Calculated properties

Task: estimate the CCSD(T)//ωB97X-D3(BJ) result for the gas-phase ion-pair dissociation e⁻ + SiH2BrI → SiH2Br⁺ + I⁻ + e⁻ (remark: not checked against measurements).
Answer: thermochemical threshold E_th(0 K) 7.90 eV

Task: estimate the PBE0-D3(BJ)//ωB97X-D3(BJ) result for the gas-phase dissociative ionization e⁻ + Si(nPr)(OMe) → Si(OMe) + nPr⁺ (rearranged) + 2 e⁻ (remark: not checked against measurements).
Answer: thermochemical threshold E_th(0 K) 10.06 eV